Simulation summary

At the DFT-LDA level, GaAl3PN2As [Pm] shows a ΔE_mix vs. Pm GaAl3N3As and Pm GaAl3P3As of 5.543 meV atom⁻¹.